Computed values

BaPt2ScZn (I-4m2); r2SCAN; ΔHf: -0.91 eV per atom
Sr2PdO4 (I4/mmm); r2SCAN; ħω_p: 2.19 eV; rms band velocity at the Fermi level: 2.45 ×10⁵ m/s; electrical resistivity times electron MFP: 40.3 ×10⁻¹⁶ Ω m²; ħω_p,min: 0.27 eV; ħω_p (max): 2.68 eV; ρλ product along the best axis: 27.4 ×10⁻¹⁶ Ω m²
Ge2NpPd2 (I4/mmm); r2SCAN; ΔHf: -0.71 eV per atom
NbSc14Zr (Amm2); r2SCAN; 3d-projected local density of states at the Fermi level per eV per scandium atom: 0.69; 4d-projected local density of states at the Fermi level per eV per zirconium atom: 1.48; 4d-projected local density of states at the Fermi level per eV per niobium atom: 0.86
CoZr2 (Pnma); r2SCAN; mean interband ε″ (800–2500 nm): 34
Mn3RhAs4 (P2/m); r2SCAN; saturation magnetization: 0.99 T; Fermi-level spin polarization: 43 %
Cs3Dy2Se6Tb (C2/m); HSE06 (remark: 4f levels left out); calculated smallest direct band-gap energy Eg,dir: 3.03 eV
ordered Cs0.5Li0.5InBr4 (R32); r²SCAN+rVV10; energy separation between the two highest valence bands: 0.00 eV
AuCaSbSr (F-43m); r²SCAN+rVV10; energy separation between the two highest valence bands: 1.19 eV
Cr3Si-type NiV3; r2SCAN; magnetic moment per atom: 0.00 μB/atom
GaIrNi14 (Amm2); r2SCAN; atomic volume: 11.0 Å³/atom
AgCl8Fe2Rb (C2/m); r²SCAN+U+rVV10; ΔHf: -1.18 eV per atom